{"formula": "Hf2ZrTiO8", "sg": "Pmm2", "xc": "DFT (PBE)", "computed minimum direct band gap [eV]": 2.882}